First-principles data

a-SiO2 (4.1 F/nm²), etch step (*O)3SiF + H2O(g) → (*O)2SiF(OH) + *OH (H2O breaking the Si-O back bond), 1.45 nm² slab cell, reaction at the Si with starting bonds of 1.56 Å to F and 1.61, 1.62 and 1.64 Å to O, of which the 1.62 Å one is cleaved | transition-state theory on rev-vdW-DF2//r2SCAN+rVV10 (remark: r2SCAN+rVV10 missed its lab check on barriers; one patch of a glass that a learned potential made; one site of one small amorphous model; the surface is metastable, as it has a lower form) | log10 of the rate of crossing the barrier in s⁻¹ (from the gas at 1 Torr, per free site, 25 °C): -12.9 | log10 of the rate of crossing the barrier in s⁻¹ (from the gas at 1 Torr, per free site, 250 °C): -6.6 | log10 of the rate of crossing the barrier in s⁻¹ (from the gas at 1 Torr, per free site, 600 °C): -3.1 | log10 of the rate constant of crossing the barrier in s⁻¹ (from the adsorbed state, 25 °C): -6.5 | log10 of the rate constant of crossing the barrier in s⁻¹ (from the adsorbed state, 250 °C): 1.1